Simulation summary

With optB88-vdW//rev-vdW-DF2, we obtain for the reaction Mo(N(CH3)2)4* → Mo(N(CH3)2)3* + N(CH3)2* on Si-terminated tetragonal MoSi2(112) precovered with 6.1 Cl per nm² (1.65 nm² cell) (remark: the same calculation in rev-vdW-DF2 missed its lab check on clean surfaces' barriers; the surface itself rearranges; the layer rearranges into a higher form than its reference, and a lower one may exist; the search may have missed a lower arrangement of the layer; may include a further rebuilding of the surface; the clean surface's value is doubtful; it binds differently on the clean surface) a change in transition-state energy from the clean surface, with both energies relative to the gas of 1.25 eV.
Calculations on an O atom (bonded to 4 In; 3.31 Å from the defect) at interstitial H (charge -1; as a hydroxyl; nearest metals In at 2.3 Å, In at 2.7 Å, Zn at 2.8 Å, In at 2.8 Å and Zn at 3.0 Å) in amorphous In-Zn oxide (In:Zn = 1:1) with HSE06 on r²SCAN geometries (remark: such values missed their lab check; a learned potential made the glass; it may ionize in a larger cell; metals trap two of the electrons, and in HSE06 such forms are almost never as stable as charge +1; includes a lasting rearrangement of the glass) yield a ¹⁷O QCC (C_Q) of -1.64 MHz.
Calculations on H$_{2}$* + Br* → HBr* + H* over Mo(110) at an Br precoverage of 3.6 per nm² (1.12 nm² of surface per periodic cell) with rev-vdW-DF2 (remark: this method missed its lab check on clean surfaces' barriers; no saddle was found on the path) yield a barrier along the proposed path, relative to the separately adsorbed reactants of 1.85 eV and a maximum energy along the proposed path relative to the separately adsorbed products of 0.51 eV.
Calculations on vanadium replacing Hf in monoclinic hafnium oxide (M$_{tot}$ = 1 μ_B at q = 0, M$_{tot}$ = 2 μ_B at q = -1) with DFT-HSE06 (remark: such energies were too low in their lab check) yield an E$_{em}$ for electron capture at q = 0 (vertical, if radiative) of 2.06 eV and a vertical excitation energy from the defect level to the CBM, initial charge state -1 of 4.31 eV.
With r²SCAN+rVV10, we obtain for the band of the bend of OH bonded to Si (mixed with the Si-O stretch of OH bonded to Si; motion of the slab's own bonds; the 3rd highest in wavenumber of 3 such; one mode per cell) at the reacting site before the step O-H* + Si(nPr)(OMe)3 → O-Si(nPr)(OMe)2* + MeOH on amorphous SiO2 with 4.1 OH per nm² (1.5 nm² cell) (remark: such values missed their lab check in r2SCAN+rVV10; one small patch, and a learned potential made the glass; less sure, as it couples to atoms that were held) a harmonic vibrational wavenumber ν̃ of 830 1/cm.
With PBEsol on HSE06 geometries, we obtain for the (Vac$_{Al}$–Mg$_{Al}$) defect complex in corundum (alumina) (charge -1, spin 1/2, about C1 symmetry, nucleus: Al with 6 O at 1.76 to 2.08 Å, 1.92 Å from the atom with the most spin) (remark: the ground state is unsure; the isotropic part lacks core polarization) an isotropic hyperfine parameter a for ²⁷Al of -13.6 MHz and a b(²⁷Al) = (A$_{∥}$ − A$_{iso}$)/2 of 0.92 MHz.
With DFT-r2SCAN, we obtain for fcc Cu Σ5(310)[001] STGB (Sb on a host site at the boundary) (one Sb atom per 0.20 nm² of GB area, tension normal to the GB at 0 K, lateral lattice parameters fixed, 40-site bicrystal, minimum width 3.6 Å, GB spacing 12 Å, strain relative to the length of the clean bicrystal) a distance between the Cu-Cu neighbours that the load stretches most (at the highest stress) of 3.73 Å, a radius of the largest void, to the nearest nucleus (at the highest stress) of 2.2 Å and a largest lateral slip between neighbouring atoms (at the highest stress) of 0.6 Å.
Calculations on the gas-phase dissociative electron attachment e⁻ + TiF4(NCMe) → TiF3(NCMe) + F⁻ (NCMe: acetonitrile) with B2GP-PLYP-D3(BJ)//ωB97X-D3(BJ) (remark: not checked against measurements) yield a thermochemical onset at 0 K of 2.03 eV.
With scalar-relativistic ωB97M-V, we obtain for a neutral Co atom interacting with a neutral Au atom in vacuum (lowest state found, impact parameter b = 0, vs. E$_{cm}$) (remark: not checked against measurements) an apsis of the collision at 1000 eV of 0.654 angstrom and an apsis of the collision at 3000 eV of 0.4784 angstrom.
With r²SCAN+rVV10//rev-vdW-DF2, we obtain for the elementary step Rh(CF$_{3}$C(O)CC(CF$_{3}$)O)(ads) → Rh(ads) + CF$_{3}$C(O)CC(CF$_{3}$)O(ads) on the Rh(111) surface (remark: this method puts whole depositions too far uphill; the slab's lower magnetic state isn't used) a ΔE of reaction with adsorbates at infinite separation of 0.48 eV.
Calculations on the reaction C6H6N* + H2O → aniline + OH* at a full inhibitor layer of aniline (bound by aniline + OH* → C6H6N* + H2O; 3.6 per nm²) on wurtzite CoO(0001) with 5.7 bridging OH per nm² (a model of native cobalt oxide) (1.40 nm² surface unit cell, gas-phase pressure of 10 Pa) with transition-state theory on rev-vdW-DF2//r²SCAN+rVV10 (remark: r2SCAN+rVV10 missed its lab check on layers' densities and losses; this method nearly closes the oxide's gap) yield an Arrhenius activation energy of the gaseous product's desorption step, 250 °C of 0.86 eV, a base-10 logarithm of the product desorption rate constant in s⁻¹ at 250 °C of 10.4 and a log10 of the reaction probability per impingement at T = 250 °C of -2.0.
With ωB97M-V/SMD//B3LYP-D4 with no outer waters, we obtain for the aqueous conversion of [Si(C2O4)2(OH)(H2O)]⁻ (octahedral, singlet, ligand bound by 4 carboxyl O) to [Si(C2O4)2(OH)]⁻ (trigonal bipyramidal, singlet, ligand bound by 4 carboxyl O) (balanced by liquid water; ligand, in any protonation state: oxalate) (remark: not checked against measurements) a ΔG° at 25 °C of -3.4 kJ mol⁻¹.
Calculations on the reaction Si-O + H2 → Si-H + H-O of one molecule with one Si-O bond in fluorosilicate glass (SiOF) with 7% F (modelled as Si36F8O68) (at one 1.62 Å bond picked as typical, with the attacked Si bonded to 4 O, and the leaving O to 2 Si at an angle of 128° to the bond) with transition-state theory on r²SCAN+rVV10 (remark: not checked against measurements; the glass is a bond-switching model; a higher saddle may lie on the way; no tunnelling or back reaction) yield a log10 of the pre-exponential factor in s⁻¹ at 25 °C, including the zero-point contribution of 8.7, a log10(k/s⁻¹) at 400 °C, with the molecule already next to the bond of -12.3, a reaction rate per bond at 400 °C in equilibrium with a gas reservoir at 1 bar (log10 of the value in s⁻¹) of -14.1, a log10 of the pre-exponential factor in s⁻¹ at 400 °C, including the zero-point contribution of 8.7, a log10(k/s⁻¹) at 900 °C, with the molecule already next to the bond of -3.5 and a reaction rate per bond at 900 °C in equilibrium with a gas reservoir at 1 bar (log10 of the value in s⁻¹) of -5.3.
With RPBE//r²SCAN+rVV10, we obtain for the reaction S(g) → S(surface) on initially bare Ir(111), after adsorbing 11.8 S per nm² (0.76 nm² cell) (remark: r2SCAN+rVV10 missed its lab check; a rebuilt layer, which a real surface needn't reach) a cumulative average reaction energy up to this coverage, starting from zero of -3.56 eV.
Calculations on the reaction [C4H10O3P]H* + MoO2Cl2 → [C4H10O3P]MoOCl2(OH)* at a full inhibitor layer of butylphosphonic acid (bound by BuPO3H2 → PC4H10O3* + ½ H2; 5.7 per nm²) on clean ruthenium (0001) surface (cell footprint 1.57 nm²) with r²SCAN+rVV10 (remark: an inhibitor lifts off the surface, over an unknown barrier; an unconfirmed saddle; its electronic state is in doubt; the reference layer relaxed to a lower form) yield a Bader charge of the reacting H atom at the transition state of 0.64 e and a Bader charge of the reacting Mo atom at the transition state of 2.45 e.
Calculations on the breaking of the Sn-O bond by aqueous F⁻ in tin silicate modeled as the cluster Sn(OH)$_{3}$-OSi(OH)$_{3}$ (3 additional explicit water molecules, 1 M etchant, pathway in which the metal first binds the incoming group) with r²SCAN-D4/SMD//B3LYP-D4 (remark: this method missed its lab check; the change with temperature is unreliable; the metal has fewer neighbors than in many solids, so may react far more easily than its film; the metal may hold too few waters; ωB97M-V's barriers on metals are below measured ones; forms with a further bridge, which can be much lower, were left out) yield a log10(k$_{Eyring}$/s⁻¹) per bond at 80 °C with 1 mol/L etchant of 7.9.
Calculations on the gas-phase dissociation Nb(NMe2)2 → Nb(NMe2) + NMe2 with PBE0-D3(BJ)//ωB97X-D3(BJ) (remark: not checked against measurements) yield a BDE at 0 K of 3.43 eV.
With ωB97X-D3(BJ), we obtain for gaseous Mo(CO)5(CNMe)⁺ (doublet, cation of: pentacarbonyl(methyl isocyanide)molybdenum) a highest Hirshfeld spin population on one carbonyl ligand of 0.09 and a Hirshfeld spin population on the methyl isocyanide ligand of 0.06.
With a collision-limit estimate on CCSD(T)//PBE0-D3(BJ), we obtain for the gas-phase reaction Ru(CO)4(thf) → Ru(CO)4 + THF (thf: tetrahydrofuran) (remark: not checked against measurements) a log₁₀ of the upper-bound high-pressure-limit rate coefficient in s⁻¹ at 200 °C of 11.7 and a log₁₀ of the upper-bound high-pressure-limit rate coefficient in s⁻¹ at 300 °C of 12.9.
Calculations on an In$_{Si}$ center in diamond cubic silicon [Fd$\bar{3}$m, no. 227] (charge 0, spin 1/2, about Cs symmetry, nucleus: Si with 4 Si at 2.35 to 2.36 Å, 3.72 Å from the atom with the most spin) with DD-PBE0 on HSE06 geometries (remark: the cell is far too small for this state; the isotropic part lacks core polarization) yield an isotropic part of the ²⁹Si hyperfine tensor of -4.03 MHz and a ²⁹Si anisotropic HFCC A$_{aniso}$ (A∥ = A$_{iso}$ + 2A_aniso) of -3.49 MHz.
With r²SCAN-D4/SMD//B3LYP-D4 with 12 explicit outer waters, we obtain for the ionization of [Al(C$_{2}$HO$_{4}$)(H$_{2}$O)$_{4}$]²⁺ in water to H⁺ and the conjugate base [Al(C$_{2}$O$_{4}$)(H$_{2}$O)$_{4}$]⁺ (ligand, in any protonation state: oxalate) (remark: the same calculation in ωB97M-V/SMD missed its lab check; the method's mean absolute error on like measurements is 2.6 log units) an ionisation constant pKa at 25 °C of -7.4.
With r²SCAN + T-matrix and Boltzmann transport, we obtain for a P$_{Mg}$ center in MgO (magnesium oxide) [Fm$\bar{3}$m, no. 225] (charge state +3, free-carrier scattering neglected, defect concentration 1 × 10²⁰ cm⁻³) (remark: this method missed its lab check on dopants that give free carriers; the defect's scattering is probably a little low) a mean phonon relaxation rate due to defect scattering at 2 THz of 0.93 ns⁻¹, a mean phonon relaxation rate due to defect scattering at 3 THz of 4.0 ns⁻¹, a mean phonon relaxation rate due to defect scattering at 4 THz of 13 ns⁻¹, a mean phonon relaxation rate due to defect scattering at 6 THz of 140 ns⁻¹, a mean phonon relaxation rate due to defect scattering at 8 THz of 130 ns⁻¹ and a mean phonon relaxation rate due to defect scattering at 12 THz of 200 ns⁻¹.
Calculations on an additional magnesium atom in the amorphous GeO$_{2}$ matrix (charge state 0, averaged over the lowest-energy site in each cell) with DFT-r2SCAN (remark: this method missed its lab check; a learned potential made the glass) yield a separation of the magnesium atom from its closest neighbor of 1.88 angstrom.
With LAK on r²SCAN geometries, we obtain for a Zn atom (bonded to 4 O at 1.88 to 2.07 Å) in amorphous indium gallium zinc oxide with an atomic ratio of In:Ga:Zn = 1:1:4 (quenched, defect-free, sample ID 2) (remark: such values missed their lab check; a learned potential made the glass) a ⁶⁷Zn quadrupole coupling constant (C_Q) of 21.5 MHz.
With DFT-HSE06, we obtain for a Na$_{i}$ center in rutile tin dioxide (atoms exchanged with reservoirs of the pure elements) (remark: a lower state may be missing; not checked against measurements) a midgap formation energy of -0.56 eV, a q minimizing the formation energy E$_{f}$(q) at E$_{F}$ = E$_{g}$/2 above the VBM of 1 e and a formation energy in the +1 charge state with the Fermi level at the valence band maximum of -1.99 eV.
Calculations on a P$_{N}$ center in β-silicon nitride (N site with 3 Si ligands, mean bond length 1.74 Å, net spin moment 1 μB when the charge is +1 and 0 μB when it is 0, metastable geometry at charge +1) with DD-r²SCAN (remark: one charge is never the lowest (negative U)) yield a mass-weighted atomic displacement between the relaxed +1 and 0 charge states of 4.04 amu^½ Å and a largest shift in atomic position between the relaxed +1 and 0 charge states of 0.65 angstrom.
Calculations on the reaction Co* + 2 Cl* + H2(g) → Co vacancy + CoHCl(g) + HCl(g) at a top Co atom (originally bonded to 5 Cl) on CoCl$_{2}$(10$\bar{1}$4) surface (simulation cell with a 1.49 nm² cross-section parallel to the surface) with r²SCAN+rVV10 (remark: this method missed its lab check on which materials etch; a structure isn't fully relaxed) yield an energy of the overall reaction per atom removed of 4.56 eV.
With DFT-HSE06, we obtain for V_S in free-standing monolayer 1T-SnS$_{2}$ (remark: not checked against measurements) an E$_{f}$^0 referenced to α-sulfur of 1.89 eV, a neutral-state formation energy at the Sn-rich chemical potential limit of 1.21 eV and a neutral-state formation energy at the S-rich chemical potential limit of 1.89 eV.
With r²SCAN + a Boltzmann size-effect model, we obtain for FeB-type TiSi [Pnma] ((110) top surface, current in that plane and perpendicular to [001], single crystal with fully diffuse surfaces) (remark: not checked against measurements; its bulk resistivity comes from a calculation that missed its lab check) a ρ(295 K) of a square wire, w = h = 5 nm of 76.8 μΩ cm, a ρ(295 K) of a square wire, w = h = 10 nm of 48.9 μΩ cm and a ρ(295 K) of a square wire, w = h = 20 nm of 34.5 μΩ cm.
With rev-vdW-DF2, we obtain for CHCHO* dissociation to C$_{2}$H$_{2}$* + O* at the (110) surface of tungsten a d(C–O) at the transition state for the bond being cleaved of 1.64 angstrom, an imaginary frequency of the transition state (magnitude, rigid slab) of 452 1/cm, a Bader charge on the adsorbate in the transition state (net) of -1.73 e and a ZPE correction to E$_{a}$,fwd of -0.04 eV.
Calculations on a Ga atom (bonded to 5 O; 3.60 Å from the defect) at an O vacancy (charge 0; the missing O was bonded to 1 In, 1 Ga and 2 Zn; nearest metals Ga at 1.5 Å, Zn at 1.7 Å, In at 2.3 Å, Zn at 2.6 Å and Zn at 3.3 Å) in amorphous form of InGaZnO$_{4}$ with LAK on r²SCAN geometries (remark: such values missed their lab check; a learned potential made the glass) yield a ⁷¹Ga QCC (C_Q) of 15.4 MHz.
With r²SCAN on HSE06 geometries, we obtain for an Al$_{i}$ center in 2H-aluminum nitride (charge 0, spin 1/2, about Cs symmetry, nucleus: Al with 3 N at 1.85 to 2.00 Å and 6 Al at 2.30 to 2.57 Å, part of the defect, 2.3 Å from the atom with the most spin) (remark: the isotropic part lacks core polarization) an isotropic hyperfine parameter a for ²⁷Al of -49.4 MHz and a b(²⁷Al) = (A$_{∥}$ − A$_{iso}$)/2 of 22.4 MHz.